crystal  space group  case  theory  remark  result  observed
LaAg9Zn3  P-1  -  SOGGA11  -  DOS within ~0.4 eV of E_F 0.420 states/eV per atom  -
PtN2  Pa-3  Cr substituting for Pt, 1 in 8  r2SCAN+rVV10  doubtful: the moment doesn't fit the electron count, so bands are partly filled on this k-mesh  net spin magnetisation per cell 2.931 μB; maximum local spin moment 2.925 μB  -
Mg4HfZrPb2  P4/mmm, no. 123  -  rev-vdW-DF2  doubtful: it includes the strain energy of another functional's geometry  Mg2HfPb–Mg2ZrPb mixing energy (P4/mmm endmembers as reference) -0.232 meV per atom  -
Cs3LaI6  P42/m  Se substituting for I (5-fold site), 1 in 24  HSE06  -  energy of substitution 1.9 eV  -
Ru5Si3  Pbam  Ge substituting for Si (8-fold site), 1 in 12  PBEsol  -  DOS within ~0.4 eV of E_F 0.789 states/eV per atom  -
SrBiSe2F  -  two-dimensional structure  r²SCAN  doubtful: the cell's symmetry or starting geometry may have kept it from a lower structure  a-axis lattice constant 4.132 Å; distance between the outermost atomic planes 11.82 Å  -
FeNi2GeO6  R3, no. 146  neutral Ge self-interstitial (Ge(i)), 40-atom cell, chemical potentials of the pure elements  MS1  doubtful: it includes the strain energy of another functional's geometry  energy of formation -1.3 eV  -
Hf4TiC5  -  (100) film, about 7 Å thick ({310} on the underlying cubic axes), with Si for the outermost C  HSE06  -  calculated VBM–CBM gap 0.0 eV  -
antiperovskite Ni3ZnC  -  Ge on the C site (Ge(C)), 1 out of 8  HSE06  -  energy of substitution 1.0 eV  -
TiW3(010) slab  Immm, no. 71  6.6-Å-thick slab  LDA  -  DOS within ~0.2 eV of E_F 1.159 states/eV per atom  -
RbK2Cl3  Immm, no. 71  -  PBEsol  -  formation energy -2.0 eV/atom  -
GaBPAs  R3m, no. 160  neutral B antisite on the As site (B(As)), biaxial ε_∥ = -1.2%, (0001) plane in the ordered lattice's basis, cell size 28 atoms, μ_i at pure-element values  HSE06  doubtful: it includes the strain energy of another functional's geometry  energy of formation 3.4 eV  -
RbVSe2  Fddd, no. 70  neutral Rb vacancy (Vac(Rb)), periodic cell with 32 atoms  HSEsol  doubtful: the run may have ended in a false, metastable or unconverged electronic or spin state  net spin magnetisation per cell 7 μB; maximum local spin moment 1.884 μB  -
ZrCu4Al8  Immm, no. 71  neutral Al vacancy (V(Al)) (12-fold site), periodic cell with 26 atoms  r²SCAN  -  DOS within ~0.4 eV of E_F 0.266 states/eV per atom  -
rutile VO2  P42/mnm  (001) surface, 5.6 Å film  r²SCAN  -  surface energy σ 1.3 J/m²  -
ScTiMn4  F-43m, no. 216  neutral Sc antisite on the Ti site (Sc(Ti)), 24-atom cell, chemical potentials of the pure elements  r²SCAN  doubtful  energy of formation 0.8 eV  -
Pt4Zn3Ga  I4/mmm  (100) surface, 10.0 Å film  HISS  -  WF 4.7 eV  -
D022 VAl3  I4/mmm  Hf substituting for Al (site 2 of 2), 1 in 27  r²SCAN  -  a-axis lattice constant 3.775 Å; c-axis lattice parameter 8.273 Å; average distance from the dopant site to its 12 nearest neighbors 2.792 Å; lattice volume change on a per-atom basis 2.073 %  -
Fe2Pd3Au  P4/mmm  -  PBEsol  -  net spin moment 1.1 μB per atom  -
Co2Pd3Ni  Cm  Ga substituting for Ni, 1 in 6  PBEsol  -  DOS within ~0.4 eV of E_F 1.159 states/eV per atom; spin polarisation near the Fermi level -63.61 %; net spin magnetisation per cell 30.07 μB; maximum local spin moment 1.946 μB  -
BaTiO3  P21/m  (001) surface, 18.9 Å film  r²SCAN  -  EA 1.2 eV  BaTiO3 (P4mm): electron affinity 3.82 eV
ordered SrAs1.5P1.5  Cm, no. 8  -  HSE06  doubtful: it includes the strain energy of another functional's geometry  formation energy -0.7 eV/atom  -
CeY3S6(010) slab  P21/m, no. 11  5.9-Å-thick slab  PBEsol  -  maximum local spin moment 0.855 μB  -
Ga2AlP2Sb(010) slab  Imm2, no. 44  12.0-Å-thick slab  MVS  -  EA 4.3 eV  -
ilmenite CdSnO3  -  P on the Sn site (P(Sn)), 1 out of 8  PBEsol  -  energy of substitution -0.2 eV  -
Sc4HfPd5(101) slab  P4/mmm, no. 123  12.8-Å-thick slab  PET-OMat-S (machine-learned potential)  -  surface energy σ 1.4 J/m²  -
La2Pt3PdSn2  P3m1, no. 156  neutral La vacancy (V(La)) (8-fold site), 32-atom cell, chemical potentials of the pure elements  MACE-MPA-0 (machine-learned potential)  -  energy of formation 4.3 eV  -
Ta5Nb4Pt(101) slab  P4/mmm, no. 123  9.6-Å-thick slab  PBEsol  -  DOS within ~0.2 eV of E_F 0.990 states/eV per atom  -
CdZn4S2Te3  R3m  (11-20) surface, 4.2 Å film  PET-OMAD-S (machine-learned potential)  -  surface energy σ 0.3 J/m²  -
In5P2As2Sb  Cm, no. 8  neutral H interstitial (H(i)), 30-atom cell, chemical potentials of the pure elements  LDA  doubtful: it includes the strain energy of another functional's geometry  energy of formation 0.9 eV  -
Ag2GaSnSe4  I-4, no. 82  -  PBEsol  -  DOS within ~0.4 eV of E_F 0.305 states/eV per atom  -
W  Pm-3n  V substituting for W (12-fold site), 1 in 32  PBEsol  -  a-axis lattice constant 5.023 Å; average distance from the dopant site to its 12 nearest neighbors 2.786 Å; lattice volume change on a per-atom basis -0.558 %  -